DFT results

r²SCAN run on Nb₂AlC MAX phase [P6₃/mmc], S substitutional on C, 1 out of 8 finished: lattice constant a = 3.133 Å, lattice constant c = 13.97 Å, mean distance from the doped site to its 6 nearest neighbours = 2.324 Å, change in volume per atom = 2.087 %
GGA-PBEsol run on Rb₃SbF₆ [R3], S substitutional on F (site 1 of 2), 1 out of 24 finished: lattice constant a = 6.795 Å, lattice constant c = 16.07 Å, mean distance from the doped site to its nearest neighbour = 2.416 Å, change in volume per atom = 2.211 %
r²SCAN run on SnBi2As [C2/m] finished: lattice constant a = 7.614 Å, lattice constant b = 4.332 Å, lattice constant c = 7.470 Å, density = 8.716 g/cm³, mean distance to the nearest neighbour = 3.040 Å, mean distance from As to its 6 nearest neighbours = 3.019 Å
r²SCAN run on CaAu6Zn6 [P6/mmm] finished: lattice constant a = 5.291 Å, lattice constant c = 8.955 Å
r²SCAN run on Ba₂AgO₃ [Immm], Cl substitutional on O (next to 2 Ag), 1 out of 15 finished: lattice constant a = 3.836 Å, lattice constant b = 4.482 Å, mean distance from the doped site to its 2 nearest neighbours = 2.543 Å, change in volume per atom = 6.281 %
r²SCAN run on ScAu2Zn [Fm-3m], Nb substituting for Sc, 25% Nb finished: lattice constant a = 6.509 Å, mean distance from the doped site to its 8 nearest neighbours = 2.783 Å, change in volume per atom = -0.798 %
r²SCAN run on Zr2GaSb3 [P-4m2], Nb substituting for Zr, 1 in 8 finished: lattice constant a = 3.916 Å, lattice constant c = 8.724 Å, mean distance from the doped site to its 9 nearest neighbours = 2.951 Å, change in volume per atom = -1.292 %
GGA-PBEsol run on Cs₂UBr₆ [Fm3̄m], Gd substitutional on U, 1 out of 4 finished: lattice constant a = 11.00 Å, mean distance from the doped site to its 6 nearest neighbours = 2.792 Å, change in volume per atom = 0.051 %